Task: estimate the r2SCAN+rVV10 result for a free-standing (011) film of 8 cation layers cut from monoclinic (P21/c) Hf0.5Zr0.5O2 (Hf and Zr in alternate planes, with 3 HF taken up on each face per 38 Å² cell) (remark: not checked against measurements; sensitive to the arrangement of H).
Answer: spacing between cation layers 7 and 8 (counted from the face with the higher vacuum level) 1.602 Å